Relaxed structures from a DFT study of N on P's site next to a vacancy of Ga in GaP (F-43m)

They can include metastable forms, forms that only their symmetry keeps from distorting, and reference structures, such as a clean host or a free molecule. Many lattices were held, and may come from another functional. Learned potentials proposed many of the starting structures, and made any amorphous part.

A supercell with the defect (31 Ga, 1 N and 31 P atoms, charge -3), relaxed in r2SCAN:
63
Lattice="0 0 10.9039 0 10.9039 0 -10.9039 0 0" pbc="T T T"
Ga -5.441 0.007 0.002
Ga -8.23 8.13 0.061
Ga -2.566 2.891 0.244
P -9.661 6.727 1.237
P -9.606 1.451 1.343
P -6.838 4.103 1.349
P -4.077 1.377 1.363
P -4.01 6.756 1.358
P -6.814 9.544 1.363
P -1.355 9.528 1.36
N -1.611 3.847 1.605
Ga -0.247 2.892 2.559
Ga -2.566 5.208 2.561
Ga -8.249 5.54 2.644
Ga -8.228 0.041 2.7
Ga -5.464 2.74 2.712
Ga -10.832 8.126 2.663
Ga -5.42 8.138 2.711
Ga -2.724 10.902 2.719
P -9.606 4.109 4.001
P -1.353 6.756 4.009
P -6.831 1.371 4.081
P -1.365 1.375 4.077
P -4.077 4.089 4.074
P -6.813 6.8 4.081
P -9.553 9.55 4.084
P -4.081 9.526 4.091
Ga -5.456 0.004 5.448
Ga -0.017 0.005 5.447
Ga -8.228 2.752 5.411
Ga -5.44 5.45 5.445
Ga 0.001 5.459 5.442
Ga -2.707 8.133 5.426
Ga -8.182 8.176 5.44
Ga -2.724 2.733 5.454
P -9.553 1.368 6.807
P -4.082 1.361 6.83
P -6.815 4.089 6.811
P -1.356 4.092 6.829
P -9.535 6.816 6.821
P -4.069 6.792 6.825
P -6.812 9.539 6.817
P -1.356 9.528 6.829
Ga -8.182 0.011 8.18
Ga -2.707 0.026 8.222
Ga -5.421 2.741 8.217
Ga -10.833 2.789 8.231
Ga -8.23 5.392 8.226
Ga -0.055 8.111 8.245
Ga -5.437 8.172 8.184
Ga -2.641 5.523 8.253
P -6.824 6.817 9.539
P -9.534 9.534 9.54
P -6.813 1.371 9.556
P -1.353 1.443 9.6
P -4.01 4.094 9.6
P -9.661 4.216 9.629
P -4.069 9.531 9.564
P -1.208 6.679 9.677
Ga -8.249 2.808 10.815
Ga -2.64 8.103 10.833
Ga -10.902 0.009 10.897
Ga -5.441 5.459 10.897

A supercell with the defect (31 Ga, 1 N and 31 P atoms, charge -3), relaxed in HSE06:
63
Lattice="0 0 10.9039 0 10.9039 0 -10.9039 0 0" pbc="T T T"
Ga -5.44 0.007 0.002
Ga -8.23 8.128 0.061
Ga -2.561 2.895 0.25
P -9.665 6.722 1.229
P -9.608 1.451 1.347
P -6.838 4.102 1.35
P -4.077 1.378 1.362
P -4.009 6.754 1.359
P -6.814 9.544 1.363
P -1.357 9.527 1.359
N -1.613 3.843 1.609
Ga -0.253 2.895 2.557
Ga -2.561 5.202 2.557
Ga -8.253 5.539 2.642
Ga -8.226 0.04 2.7
Ga -5.462 2.739 2.713
Ga -10.833 8.122 2.659
Ga -5.42 8.137 2.71
Ga -2.724 10.901 2.72
P -9.608 4.105 4
P -1.355 6.755 4.007
P -6.831 1.371 4.081
P -1.365 1.375 4.077
P -4.077 4.09 4.074
P -6.815 6.8 4.079
P -9.553 9.547 4.081
P -4.082 9.525 4.09
Ga -5.454 0.003 5.449
Ga -0.013 0.005 5.447
Ga -8.226 2.752 5.412
Ga -5.44 5.45 5.445
Ga 0.001 5.458 5.442
Ga -2.706 8.133 5.426
Ga -8.182 8.176 5.44
Ga -2.724 2.732 5.455
P -9.553 1.371 6.809
P -4.082 1.362 6.831
P -6.814 4.089 6.812
P -1.357 4.094 6.829
P -9.535 6.816 6.819
P -4.069 6.793 6.825
P -6.812 9.539 6.816
P -1.356 9.529 6.827
Ga -8.182 0.012 8.18
Ga -2.706 0.026 8.223
Ga -5.421 2.742 8.219
Ga -10.833 2.793 8.234
Ga -8.231 5.391 8.227
Ga -0.054 8.11 8.245
Ga -5.438 8.172 8.184
Ga -2.639 5.525 8.256
P -6.824 6.818 9.538
P -9.535 9.535 9.54
P -6.815 1.373 9.556
P -1.355 1.445 9.601
P -4.009 4.093 9.602
P -9.665 4.223 9.633
P -4.069 9.531 9.563
P -1.201 6.677 9.679
Ga -8.253 2.81 10.817
Ga -2.639 8.099 10.831
Ga -10.902 0.01 10.898
Ga -5.441 5.458 10.898

A supercell with the defect (31 Ga, 1 N and 31 P atoms, charge -3), relaxed in PBEsol:
63
Lattice="0 0 10.9039 0 10.9039 0 -10.9039 0 0" pbc="T T T"
Ga -5.442 0.005 -0.001
Ga -8.229 8.129 0.06
Ga -2.566 2.89 0.249
P -9.688 6.714 1.203
P -9.61 1.458 1.34
P -6.845 4.105 1.347
P -4.079 1.377 1.362
P -4.006 6.754 1.359
P -6.816 9.544 1.363
P -1.357 9.526 1.358
N -1.613 3.847 1.605
Ga -0.253 2.893 2.559
Ga -2.566 5.203 2.562
Ga -8.26 5.549 2.632
Ga -8.229 0.044 2.698
Ga -5.467 2.742 2.71
Ga -10.831 8.122 2.657
Ga -5.42 8.138 2.71
Ga -2.725 10.901 2.719
P -9.611 4.112 3.994
P -1.353 6.755 4.004
P -6.831 1.372 4.08
P -1.364 1.374 4.078
P -4.079 4.09 4.075
P -6.817 6.799 4.075
P -9.554 9.548 4.079
P -4.08 9.524 4.092
Ga -5.455 0.004 5.448
Ga -0.016 0.002 5.45
Ga -8.229 2.755 5.408
Ga -5.442 5.453 5.447
Ga 0.001 5.46 5.443
Ga -2.706 8.132 5.428
Ga -8.18 8.178 5.437
Ga -2.725 2.733 5.455
P -9.554 1.373 6.808
P -4.08 1.36 6.831
P -6.816 4.089 6.812
P -1.357 4.094 6.83
P -9.531 6.816 6.821
P -4.063 6.788 6.832
P -6.811 9.539 6.817
P -1.351 9.521 6.835
Ga -8.18 0.015 8.178
Ga -2.706 0.024 8.224
Ga -5.419 2.742 8.218
Ga -10.831 2.795 8.233
Ga -8.23 5.391 8.228
Ga -5.434 8.173 8.183
Ga -2.629 5.527 8.265
Ga -0.048 8.104 8.252
P -6.824 6.818 9.538
P -9.53 9.535 9.539
P -6.817 1.377 9.557
P -1.352 1.447 9.601
P -4.006 4.093 9.602
P -9.689 4.249 9.642
P -4.063 9.524 9.568
P -1.163 6.649 9.707
Ga -8.26 2.82 10.807
Ga -2.629 8.091 10.829
Ga -10.903 0.009 10.896
Ga -5.441 5.458 10.897

A supercell with the defect (31 Ga, 1 N and 31 P atoms, charge -3), relaxed in RPBE:
63
Lattice="0 0 10.9039 0 10.9039 0 -10.9039 0 0" pbc="T T T"
Ga -5.442 0.005 -0.001
Ga -8.239 8.119 0.067
Ga -2.559 2.898 0.235
P -9.707 6.692 1.189
P -9.605 1.456 1.342
P -6.843 4.104 1.348
P -4.075 1.382 1.356
P -4.009 6.758 1.359
P -6.818 9.541 1.364
P -1.358 9.526 1.359
N -1.57 3.889 1.563
Ga -0.241 2.9 2.553
Ga -2.559 5.217 2.554
Ga -8.264 5.549 2.628
Ga -8.228 0.043 2.697
Ga -2.724 0 2.718
Ga -5.464 2.742 2.709
Ga -10.83 8.116 2.651
Ga -5.421 8.139 2.71
P -9.605 4.11 3.997
P -1.354 6.758 4.007
P -6.83 1.372 4.08
P -1.36 1.378 4.074
P -4.075 4.096 4.069
P -6.82 6.799 4.074
P -9.554 9.545 4.078
P -4.08 9.526 4.092
Ga -5.455 0.005 5.447
Ga -8.228 2.754 5.409
Ga -10.903 5.459 5.444
Ga -5.442 5.453 5.446
Ga -2.706 8.132 5.429
Ga -8.183 8.177 5.44
Ga -0.016 0.002 5.451
Ga -2.725 2.734 5.452
P -9.554 1.375 6.812
P -4.08 1.36 6.83
P -6.818 4.088 6.815
P -1.358 4.093 6.83
P -9.533 6.816 6.825
P -4.062 6.788 6.835
P -6.811 9.539 6.817
P -1.352 9.517 6.839
Ga -8.182 0.011 8.179
Ga -2.706 0.023 8.223
Ga -5.421 2.742 8.216
Ga -10.83 2.802 8.24
Ga -8.239 5.385 8.236
Ga -5.438 8.172 8.184
Ga -2.624 5.53 8.27
Ga -0.057 8.092 8.264
P -6.827 6.817 9.539
P -9.532 9.531 9.541
P -6.82 1.378 9.557
P -1.354 1.445 9.598
P -4.009 4.093 9.598
P -4.062 9.521 9.567
P -9.707 4.263 9.664
P -1.151 6.625 9.731
Ga -8.264 2.825 10.806
Ga -2.624 8.086 10.826
Ga -10.902 0.008 10.896
Ga -5.442 5.459 10.897
